First-principles data

DFT-PBEsol gives rhombohedral Sc2Y3 (11-20) (R-3m, no. 166) (film 5.1 angstroms in thickness) a work function of 3.00 eV.
DFT-PBEsol gives orthorhombic Au3La3Pd2 (110) (Cmcm, no. 63) (film 7.7 angstroms in thickness) a work function of 3.21 eV.
OFR2 gives the (101) surface of Ir2PdGa3 (P4/mmm) (14.0 Å film) a work function of 4.32 eV.
DFT-r2SCAN gives tetragonal CaIr2Zr (110) (P4/mmm, no. 123) (film 11.4 angstroms in thickness) a work function of 3.71 eV.
DFT-HSE06 gives hexagonal IrLa6Sn2 (10-10) (P-62m, no. 189) (film 7.3 angstroms in thickness) a work function of 2.57 eV.
mBEEF gives cubic MoV (110) (Fd-3m, no. 227) (film 10.8 angstroms in thickness) a work function of 4.62 eV.
DFT-PBEsol predicts that a slab cut parallel to the (11-20) plane of Al4Co2PtRu (~8 Å slab cut parallel to {110} of the cubic parent structure, with Ga occupying the outermost Al sites) has a work function of 4.94 eV.
DFT-PBEsol predicts that the (110) surface of AuCu4 (I4/m) (4.1 Å film) has a work function of 4.40 eV.
r2SCAN+SOC predicts that hexagonal In3RuY2 (10-10) (P63/mmc, no. 194) (film 15.0 angstroms in thickness) has a work function of 3.40 eV.
r2SCAN-L predicts that orthorhombic In2PdZr (001) (Cmcm, no. 63) (film 13.9 angstroms in thickness) has a work function of 4.08 eV.
AM05 gives a slab cut parallel to the (110) plane of AlCa2Sr (slab thickness of about 8 Å, indexed in the ordered cell, Ca atoms nearest the surface replaced with Sc) a work function of 2.32 eV.
DFT-r2SCAN predicts that hexagonal Cu2GePd6 (10-10) (P-62m, no. 189) (film 12.5 angstroms in thickness) has a work function of 4.72 eV.
r2SCAN+rVV10 gives orthorhombic NbW2 (100) (Cmmm, no. 65) (film 6.4 angstroms in thickness) a work function of 4.16 eV.
DFT-PBEsol predicts that a slab cut parallel to the (010) plane of CoIr (approximately 8 Å in thickness, {0001}-oriented with respect to the parent hexagonal axes) has a work function of 5.42 eV.
MVS gives the (101) surface of SrRhGa (P4/nmm) (11.2 Å film) a work function of 3.81 eV.
optPBE-vdW predicts that rhombohedral HfP2Sc (10-10) (R-3m, no. 166) (film 10.6 angstroms in thickness) has a work function of 4.28 eV.
DFT-HSE06 gives a slab cut parallel to the (100) plane of IrNi4 (~8 Å slab cut parallel to {310} of the cubic parent structure, with Pt occupying the outermost Ni sites) (remark: doubtful) a work function of 4.88 eV.
DFT-PBEsol predicts that the (11-20) surface of RbAmO2F2 (R-3m) (8.5 Å film) (remark: doubtful) has a work function of 3.45 eV.
vdW-DF-cx predicts that the (010) surface of SrRh2Ga2 (Fddd) (5.2 Å film) has a work function of 3.56 eV.
DFT-PBEsol gives orthorhombic cerium gallate (100) (Pnma, no. 62) (film 5.5 angstroms in thickness) a work function of 2.73 eV.
HISS gives tetragonal MgSc4Y5 (110) (P4/mmm, no. 123) (film 4.9 angstroms in thickness) a work function of 2.56 eV.
mTASK gives tetragonal AlCa3Mg2 (110) (P4/mmm, no. 123) (film 8.1 angstroms in thickness) a work function of 2.82 eV.
BEEF-vdW predicts that orthorhombic AlGa2LaPt (100) (Imm2, no. 44) (film 4.3 angstroms in thickness) has a work function of 4.12 eV.
DFT-PBEsol gives tetragonal LuSn2Zn (100) (P4/nmm, no. 129) (film 4.3 angstroms in thickness) a work function of 4.08 eV.